Calculated properties

Formula	Symmetry	System	Functional	Remark	Result
triclinic CaMgTl2BrCl5	P1, triclinic	under 4 GPa pressure	DFT-LDA	-	V/N 23.4 Å3/atom
orthorhombic Cs2CaICl3	Immm, orthorhombic	-	r²SCAN+D3(BJ)	-	ε∞ (isotropic average) 2.557; polarization-averaged long-wavelength refractive index 1.599
Sn2S3Te	Pmn21	-	rVV10	without LO-TO splitting	highest optical phonon frequency at Γ 294 cm⁻¹
tetragonal Pt8Pd	I4/mmm, tetragonal	-	DFT (PBEsol)	-	near-Fermi-level density of states (DOS, window half-width ≈ 0.2 eV) 1.812 states/eV per atom; GH 66.07 GPa; modulus of elasticity (Hill average) 183.8 GPa; second-order elastic constant C11 378.9 GPa; second-order elastic constant C12 217.1 GPa; second-order elastic constant C13 246.0 GPa
Y2Ni2Ga	Immm	+1.5% biaxial strain in the (001) plane, other dimensions held	PET-OMat-S (machine-learned potential)	-	lowest optical-branch frequency at the BZ center (negative for an imaginary mode) 113.7 cm⁻¹
orthorhombic TaRuIrCu	Pmmm, orthorhombic	-	DFT (PBEsol)	-	bulk elastic modulus 281 GPa
cubic Cs2RbAsF6	Fm-3m, cubic	+0.8% axial strain in the [110] direction	DFT-LDA	-	calculated direct gap Eg,dir 4.346 eV
Ti2N2O	I4/mmm	-	r2SCAN meta-GGA	without LO-TO splitting	highest optical phonon frequency at Γ 783 cm⁻¹
δ-Al3Ni2	-	-3% axial strain in the [11-20] direction	MACE-MPA-0 (machine-learned potential)	without LO-TO splitting	highest optical phonon frequency at Γ 374 cm⁻¹
monoclinic Zn3AsBr2Cl	Pm, monoclinic	-	DFT (PBEsol)	doubtful	static k value 8.7
monoclinic Ba2TcH7	Cm, monoclinic	-	HISS+SOC	-	lowest optical-branch frequency at the BZ center (negative for an imaginary mode) 42.42 cm⁻¹
TaRuCo	P63/mmc	at 9 GPa	HSE06 hybrid DFT	without LO-TO splitting	highest optical phonon frequency at Γ 301 cm⁻¹